Calculated properties

compound & system & theory & remark & result \\
\hline
a-In-Ga-O (In:Ga = 3:1) containing an O_i defect & charge -2, as an oxide ion, with O bonded to Ga at 2.11 Å, In at 2.14 Å, In at 2.18 Å, In at 2.22 Å & r²SCAN & a learned potential made the glass & highest harmonic vibrational frequency of the defect atoms (host fixed) 501 cm^-1; Bader charge on that O atom -1.32 e \\
Cl_i in amorphous InGaZnO$_4$ with a low mass density of 5.24 g/cm³ & charge -1, as a chloride ion, with Cl bonded to In at 2.60 Å & r²SCAN & a learned potential made the glass & highest harmonic vibrational frequency of the defect atoms (host fixed) 219 cm^-1; Bader charge on that Cl atom -0.71 e \\